Simulation summary

At the TASK level, an O vacancy near the monoclinic-HfO2(001)/amorphous-SiO2 interface (6.2 Å into the amorphous SiO2 from interface 1) (remark: one site in one model; a metastable level in HSE06; the same calculation in HSE06 missed its lab check) shows a +1/0 transition energy with respect to the valence-band top of monoclinic HfO2 of 0.86 eV.